Calculated properties

Crystal; Symmetry; Case; Functional; Remark; Result
HfFe₅; F4̄3m; Ni dopant on a Fe site (16-fold site), 1-in-20 replacement; PBEsol+DMFT; -; "maximum PM-phase persistent d-shell moment 2.505 Bohr magnetons; max. d-shell μ_inst 2.752 Bohr magnetons"
Y₄SbAsSe₂; P2/m; neutral Y vacancy (next to 2 As, 1 Sb and 3 Se), 32-atom supercell, elemental reference states; r2SCAN+SOC; doubtful: it includes the strain energy of another functional's geometry; defect formation enthalpy ΔHf 2.3 eV